DFT results

BLYP gives the point defect Pt_Ge in chalcopyrite CdGeAs2 (sublattice concentration 1/8) a theoretical energy gap between occupied and unoccupied states of 0.000 eV.
GAM gives cubic Si [Ia-3] a theoretical energy gap between occupied and unoccupied states of 0.000 eV.
DFT-PBEsol predicts that the point defect W_Cu in cubic Cu3N [Pm-3m] (sublattice concentration 1/24) (remark: doubtful: the moment doesn't fit the electron count, so bands are partly filled on this k-mesh) has a theoretical energy gap between occupied and unoccupied states of 0.000 eV.
vdW-DF-cx predicts that the point defect Pb_In (site 1 of 6) in monoclinic In6GaAs5Sb2 [Cm] (sublattice concentration 1/18) has a theoretical energy gap between occupied and unoccupied states of 0.000 eV.
DFT-PBEsol gives the point defect Mn_Al in 2H-CuAlO2 [P63/mmc] (sublattice concentration 1/8) (remark: doubtful: the cell's symmetry or starting geometry may have kept it from a lower structure) a theoretical energy gap between occupied and unoccupied states of 0.000 eV.
DFT-HSE06 predicts that rhombohedral V2CrGaO6 [R3] has a theoretical energy gap between occupied and unoccupied states of 2.547 eV and a maximum site-projected spin moment of 2.544 μ_B.
DFT (LDA) gives the point defect Sb_As in tetragonal CdAs2 [I4122] (sublattice concentration 1/16) a theoretical energy gap between occupied and unoccupied states of 0.158 eV.
DD-r²SCANH predicts that the point defect V_In⁰ (site 5 of 6) in trigonal In3GaSe2S2 [P3m1] (supercell of 48 atoms) has a theoretical energy gap between occupied and unoccupied states of 0.000 eV.
DSH gives the point defect Mg_Ru (site 1 of 3) in high-temperature Ru2Ge3 (sublattice concentration 1/16) a theoretical energy gap between occupied and unoccupied states of 0.075 eV.
DFT-PBEsol predicts that Os substituting for Ir in IrAs3 [Im-3] (1 in 8) has a theoretical energy gap between occupied and unoccupied states of 0.000 eV.
SG4 predicts that the point defect Zn_In (next to 4 As) in orthorhombic In2PAs [Pmn21] (sublattice concentration 1/16) has a theoretical energy gap between occupied and unoccupied states of 0.000 eV.
HSE12 gives the point defect Zr_Li⁰ in cubic LiZrPdIn [F-43m] (supercell of 32 atoms) a theoretical energy gap between occupied and unoccupied states of 0.095 eV, a net spin magnetisation per cell of 3 μ_B and a maximum site-projected spin moment of 1.262 μ_B.
DFT-r2SCAN predicts that the point defect H_i⁰ in cubic YAgPd6O8 [Pm-3] (supercell of 32 atoms) has a theoretical energy gap between occupied and unoccupied states of 0.000 eV.
optB88-vdW predicts that the point defect Cl_S (site 2 of 3) in monoclinic Pb2SSe [Pm] (sublattice concentration 1/6) has a theoretical energy gap between occupied and unoccupied states of 0.000 eV.
RS-DDH predicts that the point defect V_O⁰ (next to 3 Mg and 1 Pd) in orthorhombic Mg2PdO4 [Imma] (supercell of 56 atoms) has a theoretical energy gap between occupied and unoccupied states of 1.516 eV.
DFT-HSE06 gives the point defect Se_Ag in chalcopyrite AgGaS2 [I-42d] (sublattice concentration 1/8) a theoretical energy gap between occupied and unoccupied states of 1.251 eV, a net spin magnetisation per cell of 1 μ_B and a maximum site-projected spin moment of 0.446 μ_B.
DFT-HSE06 gives the point defect Ag_Cd (site 3 of 4) in trigonal MgCd4ZnTe6 [P3m1] (sublattice concentration 1/12) a theoretical energy gap between occupied and unoccupied states of 0.000 eV.
DD-r²SCANH predicts that the point defect V_Al⁰ (site 2 of 4) in monoclinic Sc2GaAl5N8 [Cm] (supercell of 64 atoms) has a theoretical energy gap between occupied and unoccupied states of 2.131 eV, a net spin magnetisation per cell of 3 μ_B and a maximum site-projected spin moment of 0.577 μ_B.
DFT-HSE06 predicts that the point defect As_Ge (site 1 of 8) in trigonal SnGe8Si3 [P3m1] (sublattice concentration 1/32) has a theoretical energy gap between occupied and unoccupied states of 0.000 eV.
rMS-RPBEl gives the point defect Sn_In (site 4 of 5) in orthorhombic In5GaP2Sb4 [Pmm2] (sublattice concentration 1/10) a theoretical energy gap between occupied and unoccupied states of 0.000 eV.
DFT-HSE06 predicts that the point defect Ag_Mn in hexagonal Mn3Al9Si [P63/mmc] (sublattice concentration 1/6) (remark: doubtful: the moment doesn't fit the electron count, so bands are partly filled on this k-mesh) has a theoretical energy gap between occupied and unoccupied states of 0.000 eV, a net spin magnetisation per cell of 9.25 μ_B and a maximum site-projected spin moment of 2.728 μ_B.
DFT-HSE06 gives Ga4BAs4Sb [R3m] a theoretical energy gap between occupied and unoccupied states of 0.000 eV.
DFT-HSE06 predicts that the point defect As_O in pyrite-type SnO2 [Pa-3] (sublattice concentration 1/16) has a theoretical energy gap between occupied and unoccupied states of 0.000 eV.
DFT-PBEsol predicts that W substituting for Ag in orthorhombic AgCNS [Pnnm] (12.5% W) (remark: doubtful) has a theoretical energy gap between occupied and unoccupied states of 0.135 eV.
DFT-HSE06 gives Re substituting for Cu in stannite Cu2HgSnSe4 [I-42m] (1 in 8) a theoretical energy gap between occupied and unoccupied states of 0.000 eV.
DFT-HSE06 gives cubic Cs2UBr6 [Fm-3m] a theoretical energy gap between occupied and unoccupied states of 3.050 eV and a maximum site-projected spin moment of 2.046 μ_B.
DFT-HSE06 predicts that the point defect S_As (site 2 of 2) in rhombohedral In7As4Sb3 [R3] (sublattice concentration 1/8) has a theoretical energy gap between occupied and unoccupied states of 0.000 eV.
DD-r²SCANH gives the point defect Mg_Tl in rhombohedral ScTlIn2Cl6 [R3] (sublattice concentration 1/4) a theoretical energy gap between occupied and unoccupied states of 2.605 eV, a net spin magnetisation per cell of 1 μ_B and a maximum site-projected spin moment of 0.228 μ_B.
DFT-r2SCAN gives the point defect Hg_Al in monoclinic Ga3AlPAs3 [Pc] (sublattice concentration 1/4) a theoretical energy gap between occupied and unoccupied states of 0.000 eV.
DD-RSH-CAM predicts that the point defect Zn_In in pyrochlore In2Si2O7 (sublattice concentration 1/8) has a theoretical energy gap between occupied and unoccupied states of 0.000 eV, a net spin magnetisation per cell of 1 μ_B and a maximum site-projected spin moment of 0.208 μ_B.
DFT-PBEsol gives P substituting for N in Mg2SnSiN4 [I-42m] (25% P) a theoretical energy gap between occupied and unoccupied states of 0.000 eV.
N12 predicts that trigonal In2Al2As3Sb [P3m1] has a theoretical energy gap between occupied and unoccupied states of 0.170 eV.